First-principles data

CsK2InCl4 (P2/m) by PBEsol → volume 33 Å³/atom
CuCNSe (P63mc) by PBEsol → volume 19 Å³/atom